First-principles data

According to vdW-DF-cx, HfZrTi2Si2 [Cm] has a DOS near EF (about ±0.2 eV) of 0.518 states/eV per atom.
At the PBEsol level, MgLaNO [#26] shows an effective mass of electrons of 0.35 m₀.
At the LDA level, Ti2NiAu [#99] (biaxial ε∥ = +2.4%, (100) plane) shows a DOS near EF (about ±0.2 eV) of 0.735 states/eV per atom, an average band velocity magnitude at EF of 2.995 10⁵ m/s, an elastic strain energy of 8.920 meV per atom and a mean biaxial stress (tension positive) of 4.299 GPa.
According to HSE06, MgGa2Te4 [#111] has a theoretical direct gap Eg,dir of 1.475 eV.
According to PET-OMAD-S (machine-learned potential), ZrVSi [P4/nmm] has a lowest zone-center optical phonon frequency (negative if imaginary) of 144.1 cm⁻¹.
According to r2SCAN, BaMgTe2 [#63] has a volume of 37.0 A^3/atom.
According to TM, Ta4N3 [#139] (uniaxial strain ∥ [001]: +1.6%) has a DOS near EF (about ±0.2 eV) of 0.299 states/eV per atom.
At the SevenNet-0 (machine-learned potential) level, Zn2AsI [I-42d] shows a formation energy from the elements of -0.36 eV atom⁻¹.
According to HSE06+D3(BJ), HfMoS3Te [P3m1] has a lowest zone-center optical phonon frequency (negative if imaginary) of 30.40 cm⁻¹.
At the r²SCAN+SOC level, Sr2Ge3Al [#187] shows a formation energy from the elements of -0.51 eV atom⁻¹.
At the HSE06 level, ScCuO2 [#12] shows a cell parameter a of 5.582 Å, a b lattice parameter of 3.223 Å, a c-axis length of 5.982 Å, a mass per unit volume of 4.563 g/cc, a mean nearest-neighbour (NN) spacing of 1.903 Å and a mean Sc–neighbor distance (6 nearest neighbors) of 2.117 Å.
At the HSE06 level, LaCd2 [#191] shows a DOS near EF (about ±0.4 eV) of 0.672 states/eV per atom.
According to PET-OMAD-S (machine-learned potential), MgY2In [#225] (remark: without LO-TO splitting) has a highest optical phonon frequency at Γ of 215 cm⁻¹.
According to PBEsol, TiAg2Al [Fm-3m] has a volume of 16.1 A^3/atom.
According to LDA, La2LiCuSi2 [#187] has a theoretical band gap of 0.00 eV.
At the HSE06 level, Mg3Y2La [#123] (with the lattice vectors of Mg3Y2Sc) shows a lowest zone-center optical phonon frequency (negative if imaginary) of 79.14 cm⁻¹.